PBEsol + non-self-consistent spin-orbit coupling on rescaled r2SCAN geometries run on NbSi2 (niobium disilicide) [P6_222], free-standing [2-1-10] NW (diameter 1.18 nm), 36 atoms per repeat, as Nb12Si24 (remark: partly reconstructed from the ideal cut; functionals differ widely on its moments; its moments gain little, and may vanish with more k-points; run without spin, though it may be magnetic) finished: electronic density of states at the Fermi energy, N(EF) = 0.391 states/(eV atom)
r2SCAN on PBEsol geometries run on Ni3Al (trinickel aluminide) [Pm-3m], random vacancies on the Al sublattice, 2.9 per 100 lattice sites, or 12% of the Al sites, begun with parallel moments (remark: any ferromagnetism of this host is weak, and may not be real; this functional tends to overestimate metals' moments) finished: electronic density of states at the Fermi energy, N(EF) = 0.53 states/(eV atom)
RPBE on rescaled r2SCAN geometries run on Cu (copper) [Fm-3m], substrate-free layer, 1.14 nm thick, parallel to the (110) plane, 9 atomic layers, with 5.5 Cl atoms/nm² adsorbed in an ordered layer on the top face finished: density of states at the Fermi energy per conductor atom = 0.355 states/(eV atom)
GGA-PBEsol run on NiSi (nickel monosilicide) [Pnma], Cu randomly substituted for Ni, 6.2 per 100 lattice sites, or 12% of the Ni sites finished: electronic density of states at the Fermi energy, N(EF) = 0.30 states/(eV atom)